We ran GGA-PBEsol on monoclinic SrPbTi6O14 (Pm) and found that its energy of formation is -3.02 eV per atom. When tetragonal CoPd3Ni4 (I4/mmm) is calculated with HSE (remark: doubtful: it includes the strain energy of another functional's geometry), the energy of formation is -0.17 eV per atom. We ran HSE on a (100) film of Ni3Ge (thickness ≈ 9 Å, Cu substituted for the outermost Ni) and found that its work function is 4.62 eV. When a sheet of monoclinic V2Sn3S10 (C2/m) (1L nanosheet) is calculated with HSE03 (remark: doubtful: the gap is so narrow that the bands may be crossed or inverted), the calculated band gap is 0.09 eV. When rhombohedral Cs4KH5 (R-3m) is calculated with PET-OMat-S (machine-learned potential), the volume is 31.2 Å³ per atom. We ran SevenNet-l3i5 (machine-learned potential) on MgCdAgCu (F222) (remark: doubtful: the cell and its end members may not have kept one structure) and found that its energy of mixing from MgAg2Cu and MgCd2Cu in the I4/mmm structure is -17.80 meV/atom. When the (100) surface of CaPd2PAs (I4mm) (6.3 Å film) is calculated with WC, the work function is 3.79 eV. We ran GGA-PBEsol on the (110) surface of Pt3Ag2 (I4/mmm) (7.8 Å film) and found that its surface energy is 1.73 J/m². We ran r²SCAN on trigonal Ga6P5As (P31m) and found that its energy of formation is -0.50 eV per atom. We ran r2SCAN+rVV10 on hexagonal Ta2Co3Si(10-10) surface (P6_3/mmc) (12.5-Å-thick slab) (remark: doubtful: it includes the strain energy of another functional's geometry) and found that its surface energy is 3.61 J/m². We ran GGA-PBEsol on orthorhombic InGaSSe(100) surface (Pmn2_1) (5.8-Å-thick slab) and found that its calculated band gap is 0.60 eV. We ran GGA-PBEsol on Ti substituting for Mo in ZrNbMoN3 (P-3m1) (1 in 8) and found that its density of states within about 0.4 eV of the Fermi level is 0.381 states/eV per atom. We ran PET-MAD-S 1.6 (machine-learned potential) on orthorhombic CaPd2Sn (Pmmn) and found that its bulk modulus is 46 GPa. When rhombohedral LaFe2Si(11-20) surface (R3m) (5.9-Å-thick slab) is calculated with HSE, the net moment is 1.19 μB per atom. When a Cd substitutional on Ag in orthorhombic silver aluminum oxide (Pna2_1) (1/8 substitution) is calculated with PET-OMAD-S (machine-learned potential), the substitution energy is -0.81 eV. When a Rh substitutional on Mg in chalcopyrite magnesium silicon phosphide (1/16 substitution) is calculated with DD-r2SCANH, the net spin moment of the cell is 1 μB and the largest spin moment on one atom is 0.513 μB. When a neutral Sn interstitial in Hf3Zr3MnSn2 (P31m) (27-atom cell) is calculated with r²SCAN, the density of states within about 0.4 eV of the Fermi level is 0.688 states/eV per atom. When rhombohedral K4CoP2 (R-3m) is calculated with N12, the density of states within about 0.4 eV of the Fermi level is 0.781 states/eV per atom, the spin polarisation near the Fermi level is -11.17 % and the largest spin moment on one atom is 1.370 μB. We ran GGA-PBEsol on a neutral Sb-site vacancy in cubic PtSbS (P2_13) (24-atom host supercell) and found that its density of states within about 0.4 eV of the Fermi level is 0.455 states/eV per atom. We ran r2SCAN+rVV10 on a vanadium substitutional on Mn in tetragonal ZrTi3Mn2 (P4/mmm) (1/8 substitution) and found that its density of states within about 0.4 eV of the Fermi level is 0.981 states/eV per atom, its spin polarisation near the Fermi level is -27.65 %, its net spin moment of the cell is 4.563 μB and its largest spin moment on one atom is 2.426 μB. When rhombohedral FeCo3Ni3(11-20) surface (R3m) (4.9-Å-thick slab) is calculated with optPBE-vdW, the net moment is 1.42 μB per atom. When a neutral N-site vacancy (site 3 of 4) in tetragonal HfTi5N6 (P4/mmm) (supercell size: 48 atoms, reference: pure elements) is calculated with HSE (remark: doubtful: it includes the strain energy of another functional's geometry), the defect formation energy is 2.67 eV. We ran TM on a (110) film of HfCu2In (thickness ≈ 9 Å, Au substituted for the outermost Cu) and found that its density of states within about 0.2 eV of the Fermi level is 0.580 states/eV per atom. When monoclinic beryllium diphosphide (C2/c) is calculated with r2SCAN+rVV10, the energy of formation is -0.40 eV per atom. When a sheet of HfZr2S6 is calculated with r²SCAN, the ionization potential is 6.78 eV. We ran HISS on the (001) surface of Rh8Co (I4/mmm) (7.5 Å film) (remark: not the ground state) and found that its density of states within about 0.2 eV of the Fermi level is 0.362 states/eV per atom, its spin polarisation near the Fermi level is -26.58 % and its largest spin moment on one atom is 2.539 μB. When monoclinic Pt5B2(001) surface (C2/c) (11.4-Å-thick slab) is calculated with LDA, the density of states within about 0.2 eV of the Fermi level is 0.478 states/eV per atom. When tetragonal WRu2Ga(110) surface (P4/mmm) (6.3-Å-thick slab) is calculated with optB88-vdW (remark: doubtful: it includes the strain energy of another functional's geometry), the surface energy is 2.24 J/m². We ran LDA on the (110) surface of BSi2P (I-42d) (5.3 Å film) (remark: doubtful: it includes the strain energy of another functional's geometry) and found that its surface energy is 1.88 J/m². We ran sX-LDA on N substituting for O in Fr2NiO2 (I4/mmm) (1 in 10) (remark: doubtful) and found that its calculated widest gap near the Fermi level is 1.662 eV, its calculated gap between filled and empty levels is 1.662 eV, its net spin moment of the cell is 9 μB and its largest spin moment on one atom is 1.652 μB. We ran GGA-PBEsol on a neutral Al-site vacancy (site 2 of 2) in trigonal Ti2TaRu6Al3 (P-3m1) (supercell size: 36 atoms, reference: pure elements) and found that its defect formation energy is 5.10 eV. We ran GGA-PBEsol on a Sb substitutional on Zn (site 2 of 2) in monoclinic Zn3Ta2O8 (C2/c) (1/6 substitution) and found that its net spin moment of the cell is 1 μB and its largest spin moment on one atom is 0.126 μB.